isolated system of one neutral gallium atom and one neutral germanium atom, lowest electronic state found, spin-unrestricted | scalar-relativistic r2SCAN | total spin squared ⟨S²⟩ at an interatomic distance of 1.2 Å: 0.76 | total spin squared ⟨S²⟩ at an interatomic distance of 1.3 Å: 0.76 | total spin squared ⟨S²⟩ at an interatomic distance of 1.4 Å: 0.76 | total spin squared ⟨S²⟩ at an interatomic distance of 1.5 Å: 0.76 | total spin squared ⟨S²⟩ at an interatomic distance of 1.6 Å: 0.76 | total spin squared ⟨S²⟩ at an interatomic distance of 1.8 Å: 0.76
isolated system of one neutral vanadium atom and one neutral ruthenium atom, lowest electronic state found, spin-unrestricted | scalar-relativistic r2SCAN | total spin squared ⟨S²⟩ at an interatomic distance of 0.6 Å: 3.76 | total spin squared ⟨S²⟩ at an interatomic distance of 0.7 Å: 0.77 | total spin squared ⟨S²⟩ at an interatomic distance of 0.8 Å: 0.77 | total spin squared ⟨S²⟩ at an interatomic distance of 0.9 Å: 0.78 | total spin squared ⟨S²⟩ at an interatomic distance of 1 Å: 0.78 | total spin squared ⟨S²⟩ at an interatomic distance of 1.1 Å: 0.80